Ag2 Al1 Li1 Sc4 [R-3m] by r2SCAN+SOC → formation energy per atom -0.2 eV per atom